[HSE06-D3(BJ)//r2SCAN+rVV10] clean (111) surface of Cu2O, vacancy left by removing a top Cu atom (originally bonded to 1 O) and putting 1 H in its place, 1.24 nm² supercell (remark: not checked against measurements; its electronic state is in doubt): change in energy once the other metal atoms can change sites = -0.27 eV